Simulation summary

At the RPA@r2SCAN level, calcium ruthenium arsenide (CaRuAs) (space group #187) shows a ΔEf of -0.4 eV per atom.
Experiment gives CaCO3 (calcite, R-3c) a formation enthalpy of -1206.9 kJ/mol, or -2.5017 eV/atom. According to vdW-DF-C09, CaCO3 (space group #44) has a ΔEf of -2.5 eV per atom.